Computed values

r2SCAN+rVV10//rev-vdW-DF2 gives the dissociation of adsorbed SiClCH3 into adsorbed SiCH3 and Cl on Ni(111) (remark: not checked against measurements) a reaction energy for separately adsorbed reactants and products of -0.59 eV.
HSE predicts that one added water molecule (whole or as two hydroxyls) in amorphous In-Zn oxide (In:Zn = 2:1) (at a site beside a void where it rests at charge 0 as two hydroxyls, with O bonded to Zn at 2.05 Å, In at 2.16 Å, In at 2.22 Å, and O bonded to Zn at 1.93 Å, In at 2.12 Å) (remark: a learned potential made the glass; not checked against measurements, and a related check on crystals missed; one site in one model) has an energy difference ΔE (two hydroxyls minus intact molecule) of -0.22 eV.
HSE predicts that an O vacancy near the interface of amorphous Al2O3 on amorphous InGaZnO4 (4.2 Å into the amorphous Al2O3 from interface 2, at a site bonded to 3 Al) (remark: one site in one model; this method missed its lab check) has an isotropic Al-27 hyperfine coupling constant of the atom with the largest spin density, charge state +1 of 893.6 MHz.
harmonic transition-state theory on optB88-vdW//rev-vdW-DF2 gives dissociation of adsorbed TiBr4 into adsorbed TiBr3 and an adsorbed Br atom on Al-terminated γ-TiAl(110) (remark: the same calculation in rev-vdW-DF2 missed its lab check on barriers) a log10(k_f/s⁻¹) at 200 °C of 9.1, a log10(k_f/s⁻¹) at 300 °C of 9.8, a log10(k_f/s⁻¹) at 400 °C of 10.3, a log10 of the reverse reaction rate per site in s⁻¹ at unit coverages and 300 °C of 11.3 and a log10 of the reaction probability per gas-surface collision at 300 °C of 0.0.
PBE0-D3(BJ)//ωB97X-D3(BJ) gives the gas-phase dissociative ionization e⁻ + WF5(SMe) → WF5⁺ + SMe + 2 e⁻ (remark: not checked against measurements) a 0 K thermochemical limit for the reaction of 11.34 eV.
r2SCAN on r2SCAN+rVV10 geometries predicts that a surface Al atom (bonded to 6 O, and to Si of the adsorbate; 1.2 Å below the adsorbate-free surface's top heavy atom) beside reacted SiBr4 (split into Br3Si (on Al and O) and Br (on Al)) on bare alpha-Al2O3 (0001) (adsorbed at an areal density of 0.73/nm²) (remark: other products may be lower) has a ground-state q_Bader(Al) of 2.50 e and a final-state partial charge on Al from Bader analysis, including the charge of the core hole of 2.97 e.
binary-encounter-Bethe (BEB) theory on Hartree-Fock orbitals with an ωB97M-V threshold predicts that gaseous Mg(iPr)Cl (name: chloro(isopropyl)magnesium) (remark: not checked against measurements) has an electron-impact TICS at 10 eV of 0.249 Å², an electron-impact TICS at 12 eV of 0.698 Å², an electron-impact TICS at 15 eV of 2.41 Å², an electron-impact TICS at 20 eV of 5.86 Å², an electron-impact TICS at 30 eV of 10.4 Å² and an electron-impact TICS at 50 eV of 13.8 Å².
r2SCAN+rVV10//rev-vdW-DF2 predicts that Ru(CH2C(CH)CH2) adsorbed on Ru(0001) precovered with 11.8 O per nm² (surface cell area 1.02 nm²) (remark: the same calculation in rev-vdW-DF2 missed its lab check on clean surfaces) has a formation energy, ΔE_form, using solid Ru, CH4 gas and H2 gas as references of 6.47 eV.
r2SCAN+rVV10 predicts that an N dangling bond (backed by two Al and one Ga) near the interface of Si3N4 on the polar faces of Al0.25Ga0.75N (0.8 Å into the Al0.25Ga0.75N from interface 2, the N face, (000-1), of Al0.25Ga0.75N against Si3N4, total charge 0, reaction: N-H + H′2 → N-H′ + HH′) (remark: one path at one site in one model; an end point may not be fully relaxed; more than one step, with one saddle converged; not checked against measurements) has a forward activation energy of 0.84 eV.
rev-vdW-DF2 predicts that the band of the antisymmetric deformation of SiH3 bonded to Si (4 modes per cell) at the reacting site after the step Si2H6(g) → SiH3* + SiH3* (at the two atoms of one dimer (bare Si and bare Si)) on otherwise hydrogen-passivated Si0.25Ge0.75(001)-2×1 surface (cell area 2.5 nm²) (remark: the product may have lower forms) has an intensity-weighted harmonic frequency ΣI_iω_i/ΣI_i of 903 cm-1.
HSE gives an interstitial O2 molecule in amorphous In-Ga-Zn oxide (In:Ga:Zn = 5:1:6) (at a site beside a void where it rests at charge 0 as a triplet O2 molecule, with O bonded to Zn at 2.41 Å, and O bonded to Zn at 2.44 Å, Zn at 2.47 Å, Fermi level at the conduction band minimum, against O2 gas) (remark: a learned potential made the glass; not checked against measurements, and a related check on crystals missed; without dispersion; one site in one model) a defect formation energy E^f[X^q] for q = 0 of 1.39 eV, a defect formation energy E^f[X^q] for q = -1 of 0.74 eV and a defect formation energy E^f[X^q] for q = -2 of 0.66 eV.
r²SCAN gives an O atom (bonded to 3 In at 2.03 to 2.13 Å) in amorphous mixed oxide of indium, gallium and zinc in the atomic proportions 4:1:1 (defect-free quenched configuration #1) (remark: such values missed their lab check; a learned potential made the glass) a ¹⁷O C_Q of 4.47 MHz and an EFG asymmetry parameter η of 0.55.